Q: What does PBE+D3(BJ) give for a sheet of TaVS5 (space group Pmm2) (2 layers)?
A: The mean nearest-neighbor separation is 2.236 angstrom, the height difference Δz between the highest and lowest atoms is 14.64 angstrom and the average layer-to-layer distance is 8.423 angstrom.

Task: estimate the GGA-PBE result for V<sub>6</sub>OsGe (space group Pm-3, no. 200).
Answer: cell length a 4.774 angstrom

Q: What does PET-OMat-S (machine-learned potential) give for WVO4 (space group Cmmm) (remark: doubtful: it relaxed to a cell whose proportions differ from the given one's by over 8%)?
A: The volume per atom is 11.5 Å3/atom.

Task: estimate the GGA-PBE result for N on the C site (N<sub>C</sub>) (site 1 of 3) in tin carbide (space group P3m1, no. 156) (substitution level 1/12).
Answer: DOS near E<sub>F</sub> (about ±0.4 eV) 0.151 states/eV per atom

Task: estimate the PBE+D3(BJ) result for W substituting for Mo in TaMoSe4 (space group P-6m2) (under -0.75% of biaxial strain in the (0001) plane, 1 in 4).
Answer: ΔE<sub>sub</sub> 0.35 eV

Q: What does GGA-PBE give for a two-dimensional structure of SnBiSbTe<sub>4</sub>?
A: The ionisation energy is 4.89 eV.

Task: estimate the PBE+D3(BJ) result for a neutral S vacancy (V<sub>S</sub>) (site 1 of 3) in Cd<sub>5</sub>ZnS<sub>3</sub>Se<sub>3</sub> (space group P3m1, no. 156) (vs. pure elements, 48 atoms/cell) (remark: doubtful: it includes the strain energy of another functional's geometry).
Answer: E<sub>f</sub> 2.85 eV

Q: What does GGA-PBE give for a neutral Sn vacancy (V<sub>Sn</sub>) in ordered Si<sub>0.5</sub>Ge<sub>0.25</sub>Sn<sub>0.25</sub> (space group P-6m2, no. 187) (vs. pure elements, 32 atoms/cell) (remark: doubtful: it includes the strain energy of another functional's geometry)?
A: The E<sub>f</sub> is 0.75 eV.